Simulation summary

Calculations on AlPt$_{5}$Ta in P4/mmm with r²SCAN yield a net magnetization of 0.00 Bohr magnetons per atom.

With r²SCAN, we obtain for CaGe in Cmcm a shear modulus of 38 GPa and a Young's modulus of 91 GPa.

With r²SCAN, we obtain for Zr$_{21}$Y$_{6}$C$_{26}$ in Fm$\bar{3}$m a shear modulus of 139 GPa and a Young's modulus of 338 GPa.

Calculations on Ta4Nb2Al7 in R-3m with r²SCAN yield a density of 8.69 g/cm3, an energy relative to competing phases of 42 meV atom⁻¹, a cohesive energy of 5.72 eV/atom and an electronic DOS g(E$_{F}$) of 0.61 per eV per atom.